We ran LAK on r2SCAN geometries on an O atom (bonded to 2 In and 2 Zn at 1.95 to 2.21 Å) in am-InGaZnO$_4$ (quenched structure 3, no defects) (remark: such values missed their lab check; a learned potential made the glass) and found that its oxygen-17 quadrupolar coupling C_Q is -3.22 MHz.
When an isolated pair of neutral Be and Tc atoms (lowest electronic state found, head-on collision, by centre-of-mass energy) is calculated with scalar-relativistic Hartree-Fock (remark: not checked against measurements), the distance of closest approach r$_0$ at E = 1 eV is 1.967 angstrom, the distance of closest approach r$_0$ at E = 3 eV is 1.637 angstrom, the distance of closest approach r$_0$ at E = 10 eV is 1.284 angstrom, the distance of closest approach r$_0$ at E = 30 eV is 1.025 angstrom, the distance of closest approach r$_0$ at E = 100 eV is 0.766 angstrom and the distance of closest approach r$_0$ at E = 300 eV is 0.546 angstrom.
When carborundum (F$\bar{4}$3m) (under (111)[11$\bar{2}$] shear, all other stress components relaxed) is calculated with HSE06 on r2SCAN geometries (remark: on a coarse k-mesh that may miss the band edges), the band gap at the r2SCAN maximum stress is 0.00 eV.
We ran LC-ωPBE-D3(BJ)/SMD//B3LYP-D4 on the aqueous cleavage of the Ge-H bond of Ge(SiH3)3-H (a cluster model of SiGe) by water (3 further explicit waters, in pure water, direct path with no adduct) (remark: this method missed its lab check) and found that its complexation free energy at 25 °C (reactant complex minus separated reactants) is 18.1 kJ mol⁻¹, its transition-state Gibbs energy with respect to the separated reactants at 25 °C (Ge-O bond forming, Ge-H bond breaking, hydrogen transfer) is 199.3 kJ mol⁻¹ and its relative Gibbs energy of the post-reaction complex (25 °C, separated reactants as zero) is 37.2 kJ mol⁻¹.
We ran a collision-limit estimate on ωB97M-V//PBE0-D3(BJ) with Lindemann falloff on the gas-phase reaction CHICO → CHCO + I (remark: not checked against measurements) and found that its log10 of the upper-bound first-order rate constant (s⁻¹) at 300 °C under 100 Pa of N$_2$ is -7.1.
When the gas-phase reaction SiEt4 + H2S → SiEt3(SH) + C2H6 is calculated with PBE0-D3(BJ) (remark: not checked against measurements), the enthalpy of reaction at 298 K is -74.4 kJ mol⁻¹ and the ΔrS(298 K, 1 bar) is 12 J/(mol K).
We ran r2SCAN on HSE06 geometries on a vanadium substitutional in elemental silicon (charge 0, spin 1/2, about D2d symmetry, nucleus: Si with 4 Si at 2.35 to 2.36 Å, 3.88 Å from the atom with the most spin, mean of 8 alike) (remark: the ground state is unsure; sensitive to the k-mesh) and found that its Voronoi spin population of the atom is 0.003 electrons.
We ran DFT (r2SCAN) on an O atom (neighbours Zn at 1.90 Å (which has 4 O), Zn at 1.91 Å (4 O), Zn at 1.93 Å (4 O); 2.64 Å from the defect) at interstitial H (charge -1; as H on metal; nearest metals Zn at 1.6 Å, Zn at 1.7 Å, Zn at 2.2 Å, Zn at 2.8 Å and Zn at 3.2 Å) in a-GaZnO (Ga:Zn = 1:5) (remark: such values missed their lab check; a learned potential made the glass; usually not the lowest form at this charge; includes a lasting rearrangement of the glass) and found that its oxygen-17 quadrupolar coupling C_Q is 4.72 MHz and its quadrupole asymmetry parameter η is 0.52.